{"formula": "α-MoSi₂", "case": "Se in dilute solid solution", "xc": "r²SCAN", "remark": "it replaces Si; with a chemical potential of -0.55 eV for the replaced atom", "solution energy relative to the elemental solute [eV]": 1.64}
{"formula": "HfB₁₂", "sg": "Fm3̄m", "case": "Cr in dilute solid solution", "xc": "r²SCAN", "remark": "it replaces Hf; with a chemical potential of -3.21 eV for the replaced atom", "solution energy relative to the elemental solute [eV]": 0.03}
{"formula": "A15 Nb₃Al", "case": "Ba in dilute solid solution", "xc": "r²SCAN", "remark": "it replaces Al; with a chemical potential of -1.05 eV for the replaced atom", "solution energy relative to the elemental solute [eV]": 3.19}
{"formula": "hexagonal TaSi₂", "case": "Sc in dilute solid solution", "xc": "r²SCAN", "remark": "it replaces Ta; with a chemical potential of -1.38 eV for the replaced atom", "solution energy relative to the elemental solute [eV]": -1.10}
{"formula": "CsCl-type HfRh", "case": "Bi in dilute solid solution", "xc": "r²SCAN", "remark": "it replaces Hf; with a chemical potential of -0.45 eV for the replaced atom", "solution energy relative to the elemental solute [eV]": 0.80}
{"formula": "Pd₈Te", "sg": "I4/mmm", "case": "V in dilute solid solution", "xc": "r²SCAN", "remark": "it replaces Te; with a chemical potential of -1.25 eV for the replaced atom", "solution energy relative to the elemental solute [eV]": -1.46}
{"formula": "dhcp La", "sg": "P6₃/mmc", "case": "Sn in dilute solid solution", "xc": "r²SCAN", "remark": "it replaces La", "solution energy relative to the elemental solute [eV]": -1.89, "solution energy at the solubility limit [eV]": 0.33, "ΔV on adding the solute [Å³ per solute atom]": -26.2}
{"formula": "Y₄C₅", "sg": "Pbam", "case": "Si in dilute solid solution", "xc": "r²SCAN", "remark": "it replaces C; with a chemical potential of -0.58 eV for the replaced atom", "solution energy relative to the elemental solute [eV]": 0.07}
{"formula": "Al", "sg": "Fm-3m", "case": "dilute Ni solute", "xc": "r²SCAN", "remark": "it replaces Al", "solution energy relative to the elemental solute [eV]": -0.81, "solution energy at the solubility limit [eV]": 0.84, "ΔV on adding the solute [Å³ per solute atom]": -9.1}
{"formula": "Nb₃B₃C", "sg": "Cmcm", "case": "Au in dilute solid solution", "xc": "r²SCAN", "remark": "it replaces Nb; with a chemical potential of -1.38 eV for the replaced atom", "solution energy relative to the elemental solute [eV]": 3.08}
{"formula": "Ir₂Si", "sg": "Pnma", "case": "S in dilute solid solution", "xc": "r²SCAN", "remark": "it replaces Si; with a chemical potential of -1.7 eV for the replaced atom", "solution energy relative to the elemental solute [eV]": 1.56}
{"formula": "Sc5Ge3", "sg": "P63/mcm", "case": "dilute B solute on Ge's site", "xc": "r²SCAN", "remark": "with a chemical potential of -2.45 eV for the replaced atom", "solution energy relative to the elemental solute [eV]": -0.44}
{"formula": "ThRh₂Ge₂", "sg": "I4/mmm", "case": "W in dilute solid solution", "xc": "r²SCAN", "remark": "it replaces Rh; with a chemical potential of -0.97 eV for the replaced atom", "solution energy relative to the elemental solute [eV]": 1.07}
{"formula": "Ni₃Sn₄", "sg": "C2/m", "case": "Al in dilute solid solution", "xc": "r²SCAN", "remark": "it replaces Sn; with a chemical potential of 0.0 eV for the replaced atom", "solution energy relative to the elemental solute [eV]": -0.26}
{"formula": "TiTaN₂", "sg": "P4/mmm", "case": "Rh in dilute solid solution", "xc": "r²SCAN", "remark": "it replaces Ta; with a chemical potential of -1.56 eV for the replaced atom", "solution energy relative to the elemental solute [eV]": 1.69}
{"formula": "D03 Cu₃Al", "case": "Nb in dilute solid solution", "xc": "r²SCAN", "remark": "it replaces Cu; with a chemical potential of -0.06 eV for the replaced atom", "solution energy relative to the elemental solute [eV]": 0.93}